Formula; Case; Method; Remark; Result
orthorhombic Ta3N5 (110) on a trigonal GeO2 (10-10) substrate; -; r2SCAN+rVV10 with HSE06 band edges; -; "valence band discontinuity ΔEv (positive if higher in the film) 2.37 eV; conduction band discontinuity ΔEc (positive if higher in the film) -0.82 eV"
tetragonal CuInSe2 (110) on a chalcopyrite MgGeAs2 (110) substrate; -; HSE; not checked against measurements; "valence band discontinuity ΔEv (positive if higher in the film) 0.02 eV; conduction band discontinuity ΔEc (positive if higher in the film) -0.77 eV"
Sn0.6Ta0.4O2.2/4H-SiC stack; -; r2SCAN with hybrid band edges; "a learned potential made the glass; this method failed a lab check: barrier for electrons"; conduction-band offset ΔEc (insulator minus the semiconductor) -0.918 eV
In0.3125Al0.6875As0.8125P0.1875/GaAs heterostructure, coherently strained to (001)-oriented GaAs; -; HSE06 + spin-orbit coupling; -; "conduction band discontinuity ΔEc (positive if higher in the second layer) -0.178 eV; valence band discontinuity ΔEv (positive if higher in the first layer) -0.335 eV; computed energy gap of the first layer 1.817 eV; computed energy gap of the second layer 1.304 eV"
AlxGa1−xN (x = 0.25)/AlN heterostructure, coherently strained to (0001)-oriented AlN; -; HSE06 + spin-orbit coupling; -; "conduction band discontinuity ΔEc (positive if higher in the second layer) 1.139 eV; computed energy gap of the first layer 3.856 eV; computed energy gap of the second layer 5.636 eV"
In in place of Si at the interface of WSi2(110) on Si(111); 1.95×10¹⁴ per cm²; HSE; "the contact is strongly strained; an idealized interface; the same calculation in r2SCAN failed its lab check"; "segregation energy relative to bulk silicon -1.10 eV; E_seg (relative to bulk WSi2) -2.43 eV; solute partitioning energy from silicon into WSi2 1.32 eV"
KNbO3/BaxSr1−xTiO3 (x = 0.5) heterostructure, coherently strained to (001)-oriented Ba0.5Sr0.5TiO3; -; a dielectric-dependent hybrid + spin-orbit coupling; this method failed a lab check: barrier for electrons; conduction band discontinuity ΔEc (positive if higher in the second layer) 0.529 eV
spinel ZnRh2O4 (110)/orthorhombic LaInO3 (001) junction; -; r2SCAN+rVV10; -; "work of separation per unit area 2.77 J m⁻²; minimum atom–atom distance between film and substrate 1.94 Å; interface dipole 1.49 eV"
cubic RuSi (110) on a cubic AlP (110) substrate; -; r2SCAN+rVV10 with HSE06 band edges; -; "valence band discontinuity ΔEv (positive if higher in the film) 1.44 eV; conduction band discontinuity ΔEc (positive if higher in the film) -0.13 eV"
perovskite YScO3 (100) on a cubic AlP (110) substrate; -; r2SCAN+rVV10 with HSE06 band edges; -; "valence band discontinuity ΔEv (positive if higher in the film) -2.14 eV; conduction band discontinuity ΔEc (positive if higher in the film) 1.90 eV"
TiCr2 on AlGaAs2(001); -; r2SCAN with HSE06 band edges; this method failed its lab check; "n-type Schottky barrier height 0.76 eV; p-type Schottky barrier height 0.98 eV"
orthorhombic GeSe (001)/orthorhombic Sr2Nb2O7 (010) junction; -; r2SCAN+rVV10; -; "work of separation per unit area 0.36 J m⁻²; minimum atom–atom distance between film and substrate 1.91 Å; interface dipole 0.25 eV"
Pt3In–Si (110) interface; -; r²SCAN; -; interfacial energy γ -1.27 J m⁻²
hexagonal CrSb (10-10)/bcc Mo (100) junction; -; r2SCAN+rVV10; -; "work of separation per unit area 3.36 J m⁻²; minimum atom–atom distance between film and substrate 2.65 Å; work function difference (film minus the substrate) 1.01 eV"
Cd0.625Mg0.375S0.1875Se0.8125/Cd0.4375Mg0.5625S0.625Se0.375 heterostructure, coherently strained to (110)-oriented InP; -; HSE06 + spin-orbit coupling; -; "conduction band discontinuity ΔEc (positive if higher in the second layer) 0.206 eV; valence band discontinuity ΔEv (positive if higher in the first layer) 0.419 eV; computed energy gap of the first layer 2.155 eV; computed energy gap of the second layer 2.780 eV"
cubic Cs2PtCl6 (111)/cubic SnF3 (111) junction; -; r2SCAN+rVV10; -; "work of separation per unit area 0.21 J m⁻²; minimum atom–atom distance between film and substrate 2.92 Å; interface dipole -0.69 eV"